DFT results

compound; space group; system; method; remark; result
ZrN (zirconium(III) nitride); Fm-3m, No. 225; substitutional Re impurity at the Zr site (Re_Zr); r²SCAN; -; "Re Bader charge 0.99 e; local magnetic moment on Re 0 Bohr magnetons; minimum Re-N distance 2.29 Å"
Rh in place of one Co atom in the top plane of the Co/Si-terminated CoSi2(110) surface; -; -; r²SCAN+rVV10 on rescaled rev-vdW-DF2 geometries; the same calculation in rev-vdW-DF2 missed its lab check on pure metals; "substitution energy ΔE_sub (Rh source: solid Rh, Co sink: bulk ferromagnetic Co) -1.04 eV; segregation energy relative to the equivalent site 3.8 Å below the surface (negative if this site is favored) -0.88 eV"
rutile tin(IV) oxide; P42/mnm, No. 136; N–N complex (N_O–N_O), charge +1, spin 1/2, about C1 symmetry, nucleus: O with 3 Sn at 2.06 Å, 3.73 Å from the atom with the most spin; HSE; this charge is never the stable one; "oxygen-17 hyperfine interaction tensor eigenvalue closest to zero -4.84 MHz; principal component of A(¹⁷O) with the second-largest magnitude -4.99 MHz; ¹⁷O principal hyperfine coupling constant (largest in magnitude) -13.7 MHz; core correction A1c to the ¹⁷O Fermi-contact hyperfine coupling 2.25 MHz"
wurtzite ZnO; P63mc; Ag on Zn's site next to a vacancy of O, net spin 1 μB at charge +2 and 0 μB at charge +1; DD-r²SCAN; "the carrier changes its orbital on the way; from an extrapolated curve; such barriers missed their lab check, and real ones can be far lower"; Eb,p (classical, CC diagram, q = +1 before capture) 0.02 eV